wurtzite BeO in P63mc, interstitial H next to interstitial H, charge 0, C3v symmetry; PBEsol at r2SCAN's lattice; bond length H-H (at the defect) 0.730 Å
α-cristobalite SiO$_{2}$(101) with a single-silanol density of 4.9 nm⁻², reaction O-GaEt2* + N2H4 → O-GaEt(NHNH2)* + C2H6 (co-reactant's ligand exchange; following O-H* + GaEt3 → O-GaEt2* + C2H6; the grafted Ga is bonded to one O and one OH of the surface), 1.63 nm² supercell; r2SCAN+rVV10 (remark: not checked against measurements; includes a rearrangement of the surface); adsorption energy before reaction (negative if bound) -1.18 eV
Si dangling bond (backed by two O and one Si) with added F near the interface of SiO2 on Si(001) (model 2), at a depth of 0.9 Å in amorphous SiO$_{2}$ from interface 1; DFT-HSE06 (remark: one site in one model; the defect moves or rebonds away from this site; the site was built around H, so may be tight; a lower structure may be missing; not checked against measurements); binding energy (positive if bound) relative to interstitial F 7.2 Å into the Si (Fermi level at the VBM of Si) 1.56 eV; binding energy (positive if bound) relative to interstitial F 7.2 Å into the Si (Fermi level at mid-gap of Si) 2.68 eV; binding energy (positive if bound) relative to interstitial F 7.2 Å into the Si (Fermi level at the CBM of Si) 3.09 eV
α-Al2O3 in R-3c, interstitial Ru, charge -1, spin 1/2, about C1 symmetry; r2SCAN on HSE06 geometries (remark: this charge is never the stable one); net spin on all the Al atoms 0.04 electrons; net spin on all the O atoms 0.23 electrons; net spin on all the Ru atoms 0.72 electrons
Co (cobalt) in No. 225, non-close-packed step running along [11$\bar{2}$] on the (111) surface, obtained from the unreconstructed stepped (132) surface with single-layer steps and 4.9 Å terraces; r2SCAN+rVV10 on rescaled PBEsol geometries (remark: such dipoles came out smaller than the few measured ones); step dipole moment per period (positive if it lowers the work function) 0.371 D
Pca2_1 ZrO$_{2}$ (101) slab in vacuum (8 cation layers), P ∥ c, 3 NH$_{3}$(ads) per face, 37 Å² cell; r2SCAN+rVV10 (remark: not checked against measurements; includes the effect of the field from its faces' net charge; it may have no barrier to the lower form; only metastable); energy above the lowest structure found for this film 48 meV per cation
otherwise hydrogen-covered silicon (110) face, band of the Si-H stretch of SiH bonded to three Si (2 modes per cell) beside the reacting site before the step BH3(g) → BH2* + H* (at two bonded surface atoms (bare Si and bare Si)), cell area 1.3 nm²; r2SCAN+rVV10; harmonic wavenumber of the band's lowest mode 2132 cm-1; harmonic wavenumber of the band's highest mode 2141 cm-1
H$_{2}$* → 2 H* on Si-terminated tetragonal WSi$_{2}$(112) with 8.0 Cl atoms per nm² preadsorbed, surface cell area 1.24 nm²; harmonic transition-state theory on optB88-vdW//rev-vdW-DF2 (remark: the same calculation in rev-vdW-DF2 missed its lab check on clean surfaces' barriers; the layer has a lower arrangement that the search missed; the surface itself rearranges; may include a further rebuilding of the surface; the saddle is mainly another motion than the bond's breaking); log10 of the reaction probability per collision from the gas (300 °C, if the layer doesn't block it) -7.5
amorphous multicomponent oxide with In, Ga and Zn cations in a mole ratio of 10:1:1, O atom (neighbours In at 2.05 Å (which has 3 O), In at 2.08 Å (5 O), In at 2.12 Å (5 O); 2.66 Å from the defect) at an O vacancy holding one H (charge 0; as H on metal; the missing O was bonded to 3 In and 1 Ga; nearest metals Ga at 1.8 Å, In at 2.3 Å, In at 2.5 Å, In at 2.8 Å and In at 3.5 Å); DFT-r2SCAN (remark: a learned potential made the glass; it may ionize in a larger cell; this form is never the stable one in HSE06); net s spin on the atom (in its PAW sphere) 0.007 electrons; net p spin on the atom (in its PAW sphere) 0.071 electrons
shorted capacitor of wurtzite Al0.67Sc0.33N (0001) on Al(111) and under Ru(0001), 8 cation planes thick, ordered alloy with zigzag chains of the rarer cation, fcc Al and hcp Ru strained to fit the film, abrupt single-domain model, at the bottom electrode; PBEsol with a finer k-mesh on r2SCAN+rVV10 geometries (remark: the same calculation in r2SCAN+rVV10 missed its lab check; an electrode reconstructed; includes any change in the interface's bonding); change in the electron barrier on polarization switching (pointing away from the electrode minus toward it) 0.10 eV
the gas-phase reaction Mo(PF3)3 → Mo(PF3)2 + PF3; a collision-limit estimate on ωB97M-V//PBE0-D3(BJ) (remark: not checked against measurements; a ground state's spin is unsure); log10 of an upper bound on the high-pressure rate constant in s⁻¹ (300 °C) -1.6; log10 of an upper bound on the high-pressure rate constant in s⁻¹ (400 °C) 1.7
HCl-adsorbed GaAs(110) (surface density 6.7 HCl nm⁻², no preadsorbed species), removal of one surface atom as GaCl3(g), 1.35 nm² surface cell; rev-vdW-DF2//r2SCAN+rVV10 (remark: not checked against measurements; a rebuilt layer, which a real surface needn't reach; an upper bound); removal energy (at the easiest site found, with any ligands taken from the surface) 2.27 eV
anatase TiO2 in I41/amd, N on O's site, net spin 1 μB at charge +2 and 0 μB at charge +1, in a metastable form at charge +1; DD-r2SCAN (remark: one charge is never the lowest (negative U); it has rearranged away from the named sites); mass-weighted displacement ΔQ between the charge states (+2/+1) 4.35 amu^½ Å; largest displacement of an atom between the charge states (+2/+1) 0.66 Å
clean Ru(0001) surface, band of the C-C stretch of CH3 bonded to C (2 modes per cell) at the reacting site after the step ZnEt* → Zn* + Et* (earlier: ZnEt2 dissociates at its bond to Et), cell area 1.0 nm²; DFT-PBEsol (remark: such values missed their lab check in r2SCAN+rVV10; the product may have lower forms); harmonic wavenumber (intensity-weighted mean) 970 cm-1
zircon (ZrSiO$_{4}$), oxygen divacancy, charge -3, spin 1/2, about C1 symmetry, nucleus: Zr with 6 O at 2.13 to 2.72 Å and 1 Zr at 3.09 Å, 3.09 Å from the atom with the most spin; r2SCAN on HSE06 geometries (remark: not checked against measurements); quadrupole coupling eQVzz/h of ⁹¹Zr -38.8 MHz
interstitial O near the interface of amorphous HfO2 on monolayer WS2, 3.7 Å into the amorphous HfO2 from interface 2, bonded to 2 Hf at charge 0, bonded to 4 Hf at charge -2; r2SCAN+rVV10 (remark: one site in one model; includes a wider rearrangement of the stack; the defect moves or rebonds away from this site; its depth differs with its charge; the same calculation in HSE06 missed its lab check); effective correlation energy U (charge -1) -1.05 eV
fluorinated w-ZnO(0001) bearing 5.6 bridging F per nm², etch step *ZnF + *O + HF(g) + H2O(g) → *ZnF-F + *O-H + H2O(g), where F is shared with Zn and Zn (HF splitting its H-F bond over ZnF and O, with H2O as the proton's relay), site containing one O initially bound to Zn atoms 1.94, 2.01, 2.04 and 2.05 Å away, 1.08 nm² slab cell; RPBE//r2SCAN+rVV10 (remark: not checked against measurements; a barrierless path may exist; a higher saddle may lie on the way; the barrier may be largely the molecule's release from another site; the polar slab has an unscreened field; the saddle covers only a later part of the step; the saddle covers only part of the step); reverse barrier (from the adsorbed products) 0.74 eV
m-ZrO$_{2}$ ($\bar{1}$11) slab in vacuum (P21/c, 6 cation layers), bare, 1 Nb_Zr and 1 N_O per surface cell of 44 Å², dopants in the cation layer just below the surface; one-shot HSE06 on r2SCAN+rVV10 orbitals and geometries (remark: not checked against measurements); solution energy (taking up monoclinic NbON and giving off monoclinic ZrO2) 0.415 eV per Nb
TiO$_{2}$ (rutile, 8 f.u.) with Zn-for-Ti substitution (×1) and interstitial Zn (×1), energetically most favorable arrangement found, stress-free (P1), referred to the ideal rutile cell with a ≤ b; r2SCAN+rVV10 (remark: not checked against measurements; functionals give different forms of the rutile cell; from finite fields, so perhaps 2-3% low); optical permittivity along a 5.76; optical permittivity along b 5.78; optical permittivity along c 6.60
4H-silicon carbide, O at an interstitial site complexed with a Ti substitutional on Si, 4H polytype, charge +1, spin 1/2, on the quasi-cubic site of Si, about Cs symmetry, nucleus: Ti with 1 O at 1.93 Å and 5 C at 1.97 to 2.83 Å, part of the defect, 2.35 Å from the atom with the most spin; r2SCAN on HSE06 geometries (remark: transition-metal guests' couplings missed their lab check; the orbital term is left out, and may be large; in a test radical the isotropic part was over 25% off the all-electron value); axial ⁴⁷Ti hyperfine coupling b (A∥ = a + 2b) 2.34 MHz
OsAl in Pm-3m, free-standing 1.21 nm diameter [110] nanowire, 36 atoms per repeat, as Al18Os18, 300 K, current along the wire; RPBE on rescaled r2SCAN geometries (remark: not checked against measurements; functionals differ widely on its moments); ballistic conductance 5.24 G₀; ballistic conductance per cross-sectional area 0.347 ×10¹⁵ S/m²; ratio to the bulk's ballistic conductance per area 0.260; ratio to the bulk's conductivity (at the same constant relaxation time) 0.0785; share of the ballistic conductance in the majority spin channel 47 %
pristine bixbyite-type In$_{2}$O$_{3}$(111), C atom (bonded to 2 H, N and C; C-N 1.48 Å, C-C 1.52 Å) of intact adsorbed Hf(NEtMe)4, areal coverage of 0.56 per square nanometer; PBEsol ΔSCF on r2SCAN+rVV10 geometries (remark: its lab check passed, but had no case like this); core-level C 1s binding energy (from the vacuum level of the adsorbate-free surface, calibrated to one measured line) 291.11 eV
the reaction CH2CHNH2* → CHCHNH2* + H* on Ni/Si-terminated NiSi(010) (axes b < a < c); rev-vdW-DF2 (remark: not checked against measurements); reaction energy (each species adsorbed separately) 0.60 eV
MoP (molybdenum phosphide) in No. 187, O bound to the P vacancy; RPBE on rescaled r2SCAN geometries (remark: not checked against measurements); log10 of the vacancies per host atom needed to trap half of the O (100 °C) -36.3; log10 of the vacancies per host atom needed to trap half of the O (400 °C) -20.5; log10 of the vacancies per host atom needed to trap half of the O (800 °C) -13.1
bare tetragonal SrTiO3(001), TiO2-ended, ordered monolayer of the amine C6H7N (R-NH2 → RNH2*, R = phenyl), surface density 3.3 molecules per nm², 1 in each cell; rev-vdW-DF2 (remark: not checked against measurements); reaction energy per molecule (from the uncoated surface and the gas, negative if favourable) -1.33 eV; reaction energy per area (from the uncoated surface and the gas, negative if favourable) -4.4 eV/nm²
interstitial Pd in amorphous Zr$_{41}$Si$_{11}$N$_{48}$, relaxed from the largest voids, site-averaged; DFT-r2SCAN (remark: a learned potential made the glass); Bader charge of Pd (at rest) -0.80 e; Bader volume of Pd (at rest) 21.7 Å³; magnetic moment of Pd (at rest) 0 μB; distance from Pd to its nearest atom (at rest) 2.31 Å
N_O near the Al$_{2}$O$_{3}$/Al$_{0.25}$Ga$_{0.75}$N(0001) interface, a-Al$_{2}$O$_{3}$ on Ga-face Al$_{0.25}$Ga$_{0.75}$N(0001), interface 1, 0.7 Å into the a-Al$_{2}$O$_{3}$, 2 Al + 1 Ga neighbours; DFT-HSE06 (remark: one site in one model; the glass itself may hold the carrier; this method missed its lab check; includes rebonding); vertical level above valence band of Al0.25Ga0.75N (charge +2 to +1) 2.10 eV; relaxation energy after the vertical transition (charge +2 to +1) 1.51 eV; mass-weighted displacement ΔQ between the charge states (+2/+1) 3.7 amu^½ Å
(100) surface of HfF$_{4}$, ligand transfer F* + AlCl2(CH3) → Cl* + AlFCl(CH3), which hands Cl to a top Hf atom (originally bonded to 6 F), 1.52 nm² surface cell; transition-state theory on rev-vdW-DF2//r2SCAN+rVV10 (remark: r2SCAN+rVV10 missed its lab check on barriers; the products lie above the transition state); log10 of the rate constant of crossing the barrier in s⁻¹ (from the start of the path, 150 °C) 10.8; log10 of the rate constant of crossing the barrier in s⁻¹ (from the start of the path, 250 °C) 11.1; log10 of the rate constant of crossing the barrier in s⁻¹ (from the start of the path, 350 °C) 11.2
Si$_{0.5}$Ge$_{0.5}$(100)-2×1 with 1 ML of H (one on every dimer atom), surface Ge atom (bonded to H, Si and Ge, and to C of the adsorbate; 0.1 Å above the adsorbate-free surface's top heavy atom) beside intact adsorbed CH2, areal coverage of 0.82 per square nanometer; r2SCAN on r2SCAN+rVV10 geometries (remark: one random arrangement of the alloy; partly dissociated, with a bond stretched by over 18%; at best metastable, as a reacted form is lower; a bond of the surface opens); Bader charge of Ge (ground state) 0.57 e; Bader charge of Ge (with the core hole, counting its charge) 0.22 e
Si–Si bond rupture in aqueous medium with HF as the etching species (silicon represented by the cluster SiH(SiH$_{3}$)$_{2}$–SiH$_{3}$), adduct-free direct pathway, 1 M etchant, 6 added explicit waters; ωB97M-V/SMD//B3LYP-D4 (remark: this method missed its lab check); Gibbs energy of the reactant complex relative to the separated reactants (25 °C) 26.9 kJ/mol; Gibbs energy of the transition state relative to the separated reactants (Si-F forms, Si-Si breaks and H transfer, 25 °C) 117.0 kJ/mol; Gibbs energy of the product complex relative to the separated reactants (25 °C) -41.0 kJ/mol
β-Si$_{3}$N$_{4}$(0001) functionalized with NH$_{2}$ at 6.0/nm² and NH at 6.0/nm², band of the rock of NH2 bonded to Si (2 modes per cell) at the reacting site after the step N-H* + Si(nPr)Cl3 → N-Si(nPr)Cl2* + HCl, cell area 1.5 nm²; DFT-PBEsol (remark: not checked against measurements; the product may have lower forms; rough, from few k-points); infrared intensity (per cell, summed over both in-plane directions) 250 km/mol
B(OH)$_{2}$-OSi(OH)$_{3}$ + OH⁻ reaction in water (B–O cleavage, borosilicate glass cluster model), microsolvated by 6 extra waters, 1 mol/L etchant, associative route; ωB97M-V/C-PCM//B3LYP-D4 (remark: this method missed its lab check); Gibbs energy of the reactant complex relative to the separated reactants (25 °C) -33.3 kJ/mol; Gibbs energy of the first transition state relative to the separated reactants (B-O forms, 25 °C) 2.6 kJ/mol; Gibbs energy of the first intermediate relative to the separated reactants (adduct, 25 °C) 3.3 kJ/mol; Gibbs energy of the second transition state relative to the separated reactants (2 H transfers, 25 °C) 9.3 kJ/mol; Gibbs energy of the second intermediate relative to the separated reactants (adduct, 25 °C) -38.8 kJ/mol; Gibbs energy of the third transition state relative to the separated reactants (B-O breaks, 25 °C) 4.3 kJ/mol